Computed values

1. first transition state in the aqueous cleavage of the Si-Si bond of Si(OH)2-Si on an edge of a ten-atom cage cut from silicon and capped with H, as on a (100) face (a cluster model of silicon) by water, 3 further explicit waters, in pure water, direct path with no adduct; at this point: Si-O forms, Si-Si breaks and H transfer: ωB97M-V/SMD//B3LYP-D4 WBI of the Si–Si bond to the leaving group 0.19, partial charge on the central Si from IAO population analysis 1.49 e, leaving Si atom charge (IAO) -0.41 e, Wiberg bond index (WBI) for the incipient Si–O bond 0.58
2. ordered Ge₀.₂₅Si₀.₇₅ (space group P4̄m2), P_Si, ordered alloy, 4-fold Si-coordinated 1c site, mean host bond length 2.36 Å: DD-RSH-CAM + a hydrogenic model with r²SCAN's band mass (remark: this method missed its lab check) (+1/0) charge transition level above the VBM 0.87 eV, (+1/0) charge transition level below the CBM 0.03 eV
3. RuO on the (0001) surface of ruthenium precovered with 13.8 zinc atoms per nm², surface cell area 1.02 nm²: r²SCAN+rVV10//rev-vdW-DF2 (remark: the same calculation in rev-vdW-DF2 missed its lab check on clean surfaces) E_f [reference phases: Ru(s), H₂O(g), H₂(g)] -0.30 eV, shift in adsorption energy vs. the clean surface (positive if weaker) -1.60 eV
4. reaction Ti(N(CH3)2)2Cl2(g) + 11/3 Al(CH3)3(g) + 9/2 H2(g) → Al3Ti(s) + 2/3 AlCl3(g) + 2 CH3NCH2(g) + 11 CH4(g): RPBE//rev-vdW-DF2 (remark: this method missed its lab check, putting depositions too far uphill) electronic contribution to the reaction energy -5.61 eV, reaction free energy at 200 °C with each gas at 1 bar -6.74 eV, reaction free energy at 300 °C with each gas at 1 bar -7.09 eV, reaction free energy at 400 °C with each gas at 1 bar -7.41 eV
5. GaN, Nᵢ, charge +2, spin 1/2, about C1 symmetry, nucleus: Ga with 4 N at 1.89 to 2.05 Å, 2.77 Å from the atom with the most spin: HSE (remark: the isotropic part lacks core polarization) gallium-69 hyperfine parameter along the principal axis of weakest coupling 45.3 MHz, ⁶⁹Ga principal hyperfine coupling constant (second largest in magnitude) 45.6 MHz, ⁶⁹Ga A-tensor eigenvalue of largest magnitude 109 MHz
6. CH₃N* dissociation to CH₃* + N* at the (111) surface of rhodium: RPBE//rev-vdW-DF2 (remark: not checked against measurements) ΔE of reaction with adsorbates at infinite separation 0.57 eV
7. Pd₂Si (space group P6̄2m), Si excess of 0.2 at.%: PBEsol + transition-state theory with r²SCAN vibrations (remark: the same calculation in r2SCAN missed its lab check on diffusion in compounds; the vibrations may not be converged with the k-points; a lower path may exist; the crystal distorts easily, so it may depend on the cell; may be far off, as the crystal is nearly unstable) lg(D⊥c/(cm²/s)) of Si, net-transport non-tracer diffusivity, T = 100 °C -36.0, lg(D⊥c/(cm²/s)) of Si, net-transport non-tracer diffusivity, T = 300 °C -23.9, lg(D⊥c/(cm²/s)) of Si, net-transport non-tracer diffusivity, T = 400 °C -20.6
8. amorphous mixed oxide of indium, gallium and zinc in the atomic proportions 2:2:1, Zn atom (bonded to 4 O at 1.94 to 2.09 Å), quenched structure 4, no defects: LAK on r²SCAN geometries (remark: such values missed their lab check; a learned potential made the glass) ⁶⁷Zn quadrupole coupling C_Q (eQV_zz/h) -22.0 MHz
9. Al on N's site in a stack of amorphous HfO2 and amorphous SiO2 between TiN(001) electrodes with 1.7 more O per nm², 2.3 Å from the electrode's outer plane at interface 1 (with the amorphous HfO2), at a site bonded to 5 Ti, 8.6×10¹³ per cm²: LAK (remark: one site in one model; the defect moves or rebonds away from this site; includes another atom's leaving its site; unstable Bader basins) Bader charge on Al 2.50 e
10. polar orthorhombic (Pca21) HfO₂ with La on 6.25% of the cation sites and Ta on 6.25% of the cation sites, no applied stress, one SQS realization with cell contents Hf₂₈La₂Ta₂O₆₄: r²SCAN+rVV10 (remark: not checked against measurements) Hill average of the bulk modulus, KH 216 GPa, G_VRH 111 GPa
11. gaseous C4H2, name: butadiyne: binary-encounter-Bethe (BEB) theory on Hartree-Fock orbitals with an ωB97M-V threshold (remark: not checked against measurements) total ionization cross section at an incident electron energy of 12 eV 0.531 Å², total ionization cross section at an incident electron energy of 15 eV 1.52 Å², total ionization cross section at an incident electron energy of 20 eV 3.15 Å², total ionization cross section at an incident electron energy of 30 eV 5.52 Å², total ionization cross section at an incident electron energy of 50 eV 7.51 Å², total ionization cross section at an incident electron energy of 70 eV 7.90 Å²
12. amorphous InGaO_x (In/Ga = 3/1), H atom (neighbours In at 1.82 Å (which has 5 O), In at 1.91 Å (6 O); nearest O at 2.29 and 2.37 Å) at interstitial H (charge -1; as H on metal; nearest metals In at 1.8 Å, In at 1.9 Å, Ga at 2.8 Å, Ga at 3.0 Å and Ga at 3.7 Å): LAK on r²SCAN geometries (remark: such values missed their lab check, which had only other elements; a learned potential made the glass; usually not the lowest form at this charge) nuclear quadrupole coupling constant C_Q of ²H 0.061 MHz, electric field gradient asymmetry parameter 0.39
13. interstitial H in amorphous Ga-Zn oxide (Ga:Zn = 1:1), mean over samples: HISS (remark: a learned potential made the glass; the activation energy is too high, to judge by measurements) effective long-range hopping barrier with the deepest site as energy zero, charge +1 1.44 eV
14. AlRu (space group Pm3̄m), substitutional W on the Ru site at the [001](110) unstable stacking fault: r²SCAN (remark: this method probably overstates the magnetism) magnetic moment of the tungsten atom on the lattice site closest to the fault 0.03 μ_B, magnetic moment of the tungsten atom at a site remote from the fault plane 0.00 μ_B
15. bare W(110) surface, reaction HfCl4 → HfCl3* + Cl* at a full inhibitor layer of N,N-dimethylaniline (bound by PhNMe2 → C8H10N* + ½ H2; 2.0 per nm²), 1.48 nm² supercell: r²SCAN+rVV10 (remark: not checked against measurements) apparent activation energy relative to the separated reactants -0.94 eV, activation barrier from the adsorbed state 0.22 eV, ETS(inhibited) − ETS(uninhibited), each at its best site 2.08 eV, reaction energy with the products still adsorbed, referenced to the separated reactants -1.00 eV
16. gas-phase dissociative ionization e⁻ + Sc(OMe) → Sc + OCH3⁺ (rearranged) + 2 e⁻: PBE0-D3(BJ)//ωB97X-D3(BJ) (remark: not checked against measurements) Eth (thermochemical, 0 K) 11.74 eV